Calculations on Sb3Zr4(321) surface (space group I-43d, No. 220) with r2SCAN yield a specific surface energy of 1.3 J m-2.
With r2SCAN+U ΔSCF, scaled to measurement, we obtain for CaGeO8P2 (space group C2/c, No. 15) an estimated energy of the first Ce³⁺ 4f–5d absorption band of 3.98 eV.
Calculations on FeCo2Sn3 (space group Cmmm) with r2SCAN yield an E_f of 0.1 eV per atom.
With r2SCAN+rVV10, we obtain for Cd11TaTe16Zn4 (space group Cm, No. 8) a modulus of elasticity in shear of 14 GPa and a Young's modulus (Y) of 38 GPa.
With r2SCAN+rVV10, we obtain for Cd7PtSb16(101) surface (space group I222, No. 23) (remark: perhaps lowered by a distortion) a specific surface energy of 0.4 J m-2.
With r2SCAN, we obtain for CEr4Pb2 (space group I4/mmm, No. 139) a particle elongation (Gibbs–Wulff construction) of 1, a flatness of the equilibrium crystal shape of 1.791, a fraction of the Wulff shape covered by the predominant {hkl} family of 49 %, a Wulff-averaged surface energy of 0.95 J m-2, an energy of formation of a 5 nm nanocrystal of -0.547 eV per atom and a sphericity of the Wulff shape of 0.83.
Calculations on MgO32Pt7S8 (space group P-1, No. 2) with r2SCAN yield a magnetization M of 0.0 μ_B/atom.
Calculations on AlRhTh(0001) surface (space group P-62m, No. 189) with RPBE yield an energy of adsorption of CO (GGA-RPBE) of -1.91 eV.
With r2SCAN, we obtain for Li2Ni3Zn4 (space group P-3m1, No. 164) an E_f of -0.2 eV per atom.
With r2SCAN, we obtain for Rb2Cr2O7 (space group C2/c) a mass per unit volume of 3.29 g cm⁻³, a ΔE vs. competing phases of -30 meV atom⁻¹ and a cohesive energy of 4.61 eV per atom. When Rb2Cr2O7 (triclinic, P-1) is measured, the density is 3.125 g/cm³.
Calculations on Nb3Ta8W2 (space group P-1, No. 2) with r2SCAN yield a mass per unit volume of 15.15 g cm⁻³, a ΔE vs. competing phases of 5 meV atom⁻¹, a cohesive energy of 7.64 eV per atom and an electronic density of states at the Fermi level N(E_F) of 1.04 per eV per atom.
With r2SCAN, we obtain for BBe15P32Sn16 (space group P-4, No. 81) a mass per unit volume of 3.99 g cm⁻³, a ΔE vs. competing phases of 32 meV atom⁻¹, a cohesive energy of 3.75 eV per atom and an electronic density of states at the Fermi level N(E_F) of 0.09 per eV per atom.
With HSE06, as a correction to r2SCAN+rVV10, we obtain for Ag2HgSe4Si(001) surface (space group I-42m, No. 121) a HSE06-calculated ionization energy (IE) of 5.37 eV and a depth of the HSE06 conduction band edge below the vacuum level at the most stable surface of 4.34 eV.
With r2SCAN, we obtain for CoGa2Hf6(11-20) surface (space group P-62m, No. 189) a ΔE_H* (r2SCAN) of -1.33 eV.
With the study of adsorption in HSE06 (starting from r2SCAN's structures), we obtain for the (0001) surface of Y4CN (space group R-3m) (remark: on one of two sides that nearly tie) a hybrid-DFT (HSE06) adsorption energy for *H of -1.42 eV and a hydrogen adsorption energy minus nitrogen adsorption energy with the HSE06 hybrid functional of 1.09 eV.
With r2SCAN+U, we obtain for schafarzikite-type MnO4Sb2 a V/N of 16 Å^3/atom.